Calculated properties

crystal; space group; case; functional; remark; result
hydroxylated monoclinic HfO2(-111), with 2.3 terminal OH, 2.3 bridging OH and 2.3 H2O per nm²; -; one impact of a neutral 25 eV Ar atom, incident along the normal, aimed at a point 0.1 Å from the highest Hf atom, on a line that passes 1.78 Å from O 1.0 Å below the top and 0.10 Å from Hf 2.1 Å below the top, slab at 0 K, depths below the host's highest atom, negative above it; r²SCAN molecular dynamics; one trajectory, not a mean; "depth of the incident particle at 1.2 fs -2.30 Å; depth of the incident particle at 7.1 fs -1.65 Å; depth of the incident particle at 13 fs -1.01 Å; depth of the incident particle at 18.9 fs -0.36 Å; depth of the incident particle at 26.2 fs 0.35 Å; depth of the incident particle at 30.3 fs 0.57 Å"
HfSiO4; I41/amd; interstitial Pd, with the pure elements as reservoirs; rev-vdW-DF2 with HSE06 band edges; "a lower state may be missing; not checked against measurements"; "formation energy with the Fermi level at midgap 5.35 eV; preferred defect charge q with the electron chemical potential at mid-gap 0.00 e"
monoclinic ZrO2; P21/c; (N_O + Y_Zr) complex, charge +3, spin 1/2, on the O site with 3 Zr at a mean 2.09 Å, about C1 symmetry, nucleus: Zr with 6 O at 2.07 to 2.20 Å and 1 N at 2.42 Å, 2.42 Å from the atom with the most spin; r²SCAN on HSE06 geometries; "the isotropic part is numerically unsure by about 3 MHz; the isotropic part lacks core polarization; in a test radical the isotropic part was over 25% off the all-electron value"; a_iso(⁹¹Zr) 7.62 MHz
tetragonal titanium oxide TiO2; I41/amd; mode I cleavage on (101), anatase, symmetric O termination, cut across a 1.18 Å interplanar gap; DFT (r2SCAN); -; "energy per unit area to pull the two half-crystals rigidly apart by 0.15 Å 0.158 J/m^2; energy per unit area to pull the two half-crystals rigidly apart by 0.3 Å 0.487 J/m^2; energy per unit area to pull the two half-crystals rigidly apart by 0.38 Å 0.686 J/m^2; energy per unit area to pull the two half-crystals rigidly apart by 0.45 Å 0.860 J/m^2; energy per unit area to pull the two half-crystals rigidly apart by 0.6 Å 1.214 J/m^2; energy per unit area to pull the two half-crystals rigidly apart by 0.8 Å 1.615 J/m^2"
zinc blende GaAs; -; (N_As + Si_As) complex, charge -1, Cs symmetry, local vibrational mode: the 2nd highest of 6; PBEsol at r²SCAN's lattice; -; harmonic mode frequency ω (64-site supercell, Brillouin zone sampled at one point) 435 cm-1
4H-SiC; -; (Be_Si + Sc_Si) complex, 4H polytype, charge -2, spin 1/2, on the hexagonal site of Si and the quasi-cubic site of Si, about Cs symmetry, nucleus: Be with 4 C at 1.87 to 1.92 Å, part of the defect, 1.88 Å from the atom with the most spin; hybrid DFT (HSE06); -; "isotropic hyperfine coupling constant for ⁹Be 3.35 MHz; axial hyperfine constant (A∥ − a_iso)/2 of the ⁹Be nucleus -0.91 MHz; ⁹Be quadrupole coupling constant 0.32 MHz; quadrupolar asymmetry parameter ηQ 0.85; integrated spin magnetization in the atom's Voronoi volume 0.007 electrons; l = 0 projected spin population in the atom's PAW sphere -0.002 electrons"
the reaction Hf(NH3)CpCl2* → Hf(NH2)CpCl2* + H* on Hf/N-terminated HfN(100); -; -; harmonic transition-state theory on RPBE//rev-vdW-DF2; the barrier may be too low, as DFT didn't follow the whole path; "decadic logarithm of the forward rate coefficient in s⁻¹ at 200 °C 8.6; decadic logarithm of the forward rate coefficient in s⁻¹ at 300 °C 9.4; decadic logarithm of the forward rate coefficient in s⁻¹ at 400 °C 10.0; log10 of the reverse reaction rate per site in s⁻¹ at unit coverages and 300 °C -7.7"
Si; Fd-3m; periodically ordered alloy containing 1 Te_Si per 16 Si lattice sites, Si15Te (R3m), uncharged cell, pure shear stress on (111) along [11-2], other stresses zero; DFT (r2SCAN); "not checked against measurements; another distortion may set in much earlier; the structure may change to another form before the highest stress; the cell distorts with no load, and only one orientation of that was followed; a metastable form, as the cell has a lower one with no load; earlier instabilities weren't tested; the guest probably rearranges at a first, lower peak"; ideal shear strength (a later, higher peak of the true stress) 7.63 GPa
freestanding ZrO2 membrane with (101) faces and 6 cation layers, derived from the tetragonal P42/nmc polymorph; -; 1 Ta replacing Zr plus 1 N replacing O per 45 Å² cell, dopants one cation layer below the surface, no adsorbates, indices w.r.t. the 3.6 × 3.6 × 5.2 Å cell; r²SCAN+rVV10; this method missed its lab check; E_seg (vs. film center, < 0 favorable) -0.149 eV per Ta
OH-bearing a-Al2O3 + 1.8 HF(ads)/nm² in a rearranged geometry; -; reaction HF(g) → HF(surface, split or whole), 1.11 nm² supercell; RPBE//r²SCAN+rVV10; "not checked against measurements; a rebuilt layer, which a real surface needn't reach; one patch of a glass that a learned potential made"; coverage-averaged reaction energy, 0.9 nm⁻² → this coverage -0.83 eV
clean Au(111); -; ordered monolayer of the sulfonic acid C4H10O3S (R-SO3H → RSO3* + ½ H2, R = butyl), 3.92 molecules/nm², 2 per cell; rev-vdW-DF2; without the herringbone reconstruction; "number of gauche defects in the chains 0 per cell; average number of bonds between adsorbate and surface, Nb 2 per molecule; mean d(O_mol–Au_surf) 2.33 Å"
glassy SrTiO3; -; reaction Sr-O + NH3 → Sr-NH2 + H-O of one molecule with one Sr-O bond, at one 2.79 Å bond picked as typical, with the attacked Sr bonded to 8 O, and the leaving O to 3 Ti and 2 Sr at angles of 75°, 83°, 88° and 161° to the bond; r²SCAN+rVV10; "barely checked against measurements; a learned potential made the glass; other bonds change too; probably about 0.2 eV too low, to judge by coupled cluster on molecules; the search is unsure in glasses with a metal; the attacked bond doesn't fully break"; "transition-state energy relative to the gas-phase molecule and pristine glass 1.66 eV; E_act with respect to the molecule's most favorable state next to the bond 0.58 eV"
ZnF2(110); -; ligand transfer F* + Zn(CH3)2 → CH3* + ZnF(CH3), which hands CH3 to a top Zn atom (originally bonded to 5 F), 1.65 nm² cell; transition-state theory on ωB97M-V//r²SCAN+rVV10; "r2SCAN+rVV10 missed its lab check on barriers; the products lie above the transition state"; "log10 of the unimolecular rate constant in s⁻¹ at 150 °C, adsorbed state to transition state 10.3; log10 of the unimolecular rate constant in s⁻¹ at 250 °C, adsorbed state to transition state 10.6; log10 of the unimolecular rate constant in s⁻¹ at 350 °C, adsorbed state to transition state 10.9"
homogeneous gas reaction B(CH3)3 + OH → B(CH2)(CH3)2 + H2O (abstraction route); -; -; r²SCAN-D4//ωB97X-D3(BJ); -; enthalpy change of the reaction at 298 K -92.3 kJ mol⁻¹
the reaction HCOOH* → COOH* + H* on Mo(321) precovered with 6.3 Br per nm²; -; 1.11 nm² cell; r²SCAN+rVV10//rev-vdW-DF2; the same calculation in rev-vdW-DF2 missed its lab check on clean surfaces' barriers; "intrinsic activation energy of the surface step, from the adsorbed reactant 0.46 eV; reverse activation barrier from the separately adsorbed products 1.08 eV; coverage-induced shift of the transition-state energy from its clean-surface value, both relative to the gas phase 1.00 eV"
amorphous ternary oxide containing indium and zinc in a mole ratio of 1 to 5; -; "11 O atoms (those within 4 Å of the defect) at an O vacancy holding one H (charge +1; as H on metal; the missing O was bonded to 4 Zn; nearest metals Zn at 1.9 Å, Zn at 2.0 Å, Zn at 2.1 Å, Zn at 2.1 Å and Zn at 3.5 Å)"; DFT (r2SCAN); "not checked against measurements; a learned potential made the glass; without the cell's charged background, about 0.2 eV higher per unit of positive charge"; average initial-state O 1s BE shift vs. the same atoms in the defect-free cell 0.18 eV
amorphous ternary oxide containing indium and zinc in a mole ratio of 1 to 2; -; "Zn atom (bonded to 5 O; 3.56 Å from the defect) at interstitial H (charge -1; as H on metal; nearest metals Zn at 1.6 Å, Zn at 1.9 Å, In at 2.2 Å, Zn at 3.0 Å and In at 3.4 Å)"; LAK on r²SCAN geometries; "such values missed their lab check; a learned potential made the glass; usually not the lowest form at this charge"; zinc-67 quadrupolar coupling C_Q -10.8 MHz
cubic magnesium aluminum oxide MgAl2O4; Fd-3m; spinel, shear system (111)[1-10], other stress components relaxed; DFT (r2SCAN); -; "strain along the plane normal under 21% shear -0.2 %; strain along the plane normal under 24.5% shear -0.3 %"
V_O defect in amorphous In-Ga-Zn oxide, In/Ga/Zn = 10/1/1; -; mean over samples; HSE06 (relaxed in HSE06) + transition-state theory with r²SCAN prefactors; "a learned potential made the glass; not checked against measurements"; "base-10 logarithm of the defect diffusivity in cm²/s at 100 °C in the +2 charge state -19.9; base-10 logarithm of the defect diffusivity in cm²/s at 200 °C in the +2 charge state -16.0; base-10 logarithm of the defect diffusivity in cm²/s at 300 °C in the +2 charge state -13.6; base-10 logarithm of the defect diffusivity in cm²/s at 400 °C in the +2 charge state -11.8"
aqueous conversion of [Cd(C2H3O2)2(H2O)3] (distorted octahedral, singlet, ligand bound by 3 carboxyl O) to [Cd(C2H3O2)2(H2O)4] (octahedral, singlet, ligand bound by 2 carboxyl O); -; "balanced by liquid water; ligand, in any protonation state: acetate"; r²SCAN-D4/SMD//B3LYP-D4 with no outer waters; not checked against measurements; standard Gibbs free energy change at 25 °C 5.7 kJ mol⁻¹
amorphous Ga-Zn oxide (Ga:Zn = 1:5); -; Zn atom (bonded to 5 O at 1.97 to 2.33 Å), defect-free, quenched sample 6; r²SCAN with semicore states; "such values missed their lab check; a learned potential made the glass"; zinc-67 quadrupolar coupling C_Q 26.7 MHz
amorphous In-Ga-Zn oxide (In:Ga:Zn = 3:1:1); -; "O atom (bonded to 1 In, 1 Ga and 1 Zn; 3.89 Å from the defect) at interstitial H (charge -1; as H on metal; nearest metals Ga at 1.8 Å, In at 1.9 Å, Zn at 3.0 Å, In at 3.4 Å and In at 3.4 Å)"; DFT (r2SCAN); "not checked against measurements; a learned potential made the glass; usually not the lowest form at this charge; without the cell's charged background, about 0.2 eV higher per unit of positive charge; with the core hole its sign may differ"; "O 1s binding energy shift without final-state effects, relative to the O average in the defect-free film -0.62 eV; change in the atom's initial-state O 1s binding energy on introducing the defect -0.42 eV"
ZrO2:Y (Pca2₁, 12.5% cation-site substitution, 3.12% of O sites vacant for charge balance); -; epitaxial constraint: polar phase (111), biaxial strain +2%, orientation of lowest energy for this phase, 1 SQS, Zr28Y4O62; DFT-PBEsol; "not checked against measurements; the best-oriented polar phase is strongly distorted"; "pseudocubic short-axis length 5.136 Å; intermediate axis length of the pseudocubic unit cell 5.169 Å; pseudocubic long-axis length 5.303 Å"
α-quartz SiO2(10-10) with 7.6 vicinal silanols per nm², after adsorbing 3.1 HF per nm²; -; reaction HF(g) → HF(surface, split or whole), 1.31 nm² supercell; rev-vdW-DF2//r²SCAN+rVV10; not checked against measurements; "mean energy of reaction for building up this coverage from zero -0.74 eV; coverage-averaged reaction energy, 1.5 nm⁻² → this coverage -0.79 eV"